Calculated properties

orthorhombic Cu2GeSe3 (space group Imm2)
functional: r2SCAN meta-GGA
density ρ: 5.60 g/cm3
E_hull (compound itself excluded from the hull): 12 meV per atom
atomisation energy per atom: 3.50 eV/atom
measured: density = 5.57 g/cm³

Ta₇BS₂ (space group I4/mmm, no. 139)
functional: r²SCAN+rVV10
formation enthalpy: -0.49 eV/atom

WP2 (space group C2/m)
functional: r²SCANh
formation enthalpy: -0.39 eV/atom

2H-copper indium oxide (space group P6₃/mmc, no. 194)
functional: HSE06 hybrid DFT
magnetization M: 0.00 Bohr magnetons per atom

BaSr₂Ca₂Si₂N₆ (space group C2/c, no. 15)
functional: r2SCAN meta-GGA
density ρ: 4.22 g/cm3
E_hull (compound itself excluded from the hull): 15 meV per atom
atomisation energy per atom: 4.93 eV/atom

LaY₃Hf₂Ta₂N₁₀ (space group Pm, no. 6)
functional: DFT (PBEsol)
G: 111 GPa
Young's modulus E: 278 GPa

Ba₃AuO₄ (space group Cmmm, no. 65)
functional: r²SCAN+rVV10
cell volume per atom: 19.1 Å³ per atom

SrIrGa₄(211) (space group Pmma, no. 51)
functional: r2SCAN meta-GGA
vacuum work function: 3.77 eV

NaTi₂TaN₄ (space group P6₃/mmc, no. 194)
functional: r2SCAN meta-GGA
compression modulus: 202 GPa

lanthanum oxyiodide (space group I4/mmm, no. 139)
functional: r2SCAN meta-GGA
formation enthalpy: -3.07 eV/atom

Sr₄Bi₂Se (space group Pbam, no. 55)
functional: r2SCAN meta-GGA
G: 18 GPa
Young's modulus E: 44 GPa

Sc₄Hf₂C₅ (space group P2/m, no. 10)
functional: r2SCAN meta-GGA
density ρ: 6.43 g/cm3
E_hull (compound itself excluded from the hull): 74 meV per atom
atomisation energy per atom: 6.81 eV/atom
electronic DOS g(E_F): 0.35 per eV per atom